Calculated properties

Within PBEsol, Ga3P2As in No. 115 ([100] axis strained uniaxially by +0.75%) is found to have a ΔE vs. the undeformed cell of 0.421 meV per atom and a uniaxial stress (+ tensile, − compressive) of 0.957 GPa.

Within PET-OMAD-S (machine-learned potential), PtAuNi2Si2 in P3m1 (-1% biaxial strain in the (0001) plane) is found to have a ΔE vs. the undeformed cell of 2.047 meV per atom and a mean in-plane stress (negative in compression) of -2.383 GPa.